DFT results

Crystal & Space group & Case & Theory & Cell volume per atom [Å³/atom] \\
\hline
Nb10PdPt & C2/m, #12 & - & HSE06 & 17.2 \\
Sc2BiSbO6 & R3, #146 & - & r²SCAN & 14.5 \\
ordered Mg0.25Zn0.75Pt & I4/mmm, #139 & (100) biaxial strain, ε = -2.4% & r²SCAN & 14.1 \\
WSSe & Cm & - & rev-vdW-DF2 & 19.3 \\